Simulation summary

formula; space group; system; theory; remark; result
α-quartz silica; P3₂21; Siᵢ defect, charge +3, spin 1/2, about C1 symmetry, nucleus: O with 2 Si at 1.62 to 1.65 Å, 2.53 Å from the atom with the most spin; r2SCAN on HSE06 geometries; "this charge is never the stable one; in a test radical the isotropic part was over 25% off the all-electron value"; "isotropic part of the ¹⁷O hyperfine tensor -110 MHz; uniaxial hyperfine constant b of the oxygen-17 nucleus (A∥ = a + 2b) -13.3 MHz"
monoclinic hafnium oxide; -; Niᵢ defect, charge +3, spin 1/2, about C1 symmetry, nucleus: O with 1 Ni at 1.83 Å and 3 Hf at 2.18 to 2.28 Å, 1.83 Å from the atom with the most spin; hybrid DFT (HSE06); -; "isotropic part of the ¹⁷O hyperfine tensor -4.61 MHz; uniaxial hyperfine constant b of the oxygen-17 nucleus (A∥ = a + 2b) 3.76 MHz; quadrupolar coupling constant χ of oxygen-17 -6.33 MHz; asymmetry parameter of the electric-field-gradient (EFG) tensor 0.55; atomic spin population (Voronoi partitioning) -0.026 electrons; p-orbital spin population in the atom's PAW sphere -0.024 electrons"
α-alumina; -; V(Al) defect, charge +2, spin 3/2, about C1 symmetry, nucleus: O with 4 Al at 1.86 to 1.98 Å, 2.3 Å from the atom with the most spin; DD-PBE0 on HSE06 geometries; "a lower, rearranged state exists; the state is in doubt"; "isotropic part of the ¹⁷O hyperfine tensor -9.98 MHz; uniaxial hyperfine constant b of the oxygen-17 nucleus (A∥ = a + 2b) -6.65 MHz; quadrupolar coupling constant χ of oxygen-17 2.93 MHz; atomic spin population (Voronoi partitioning) 0.111 electrons"
IGZO; P2/m; Fᵢ defect, Ga and Zn ordered in rows, charge +2, spin 3/2, about Cs symmetry, nucleus: O with 2 Ga at 1.82 to 2.10 Å and 2 Zn at 2.14 to 2.17 Å, 2.32 Å from the atom with the most spin; hybrid DFT (HSE06); -; "isotropic part of the ¹⁷O hyperfine tensor -11.7 MHz; uniaxial hyperfine constant b of the oxygen-17 nucleus (A∥ = a + 2b) -17.8 MHz; quadrupolar coupling constant χ of oxygen-17 -4.31 MHz; asymmetry parameter of the electric-field-gradient (EFG) tensor 0.89; atomic spin population (Voronoi partitioning) 0.323 electrons; site-projected net spin of s character (PAW sphere) 0.007 electrons"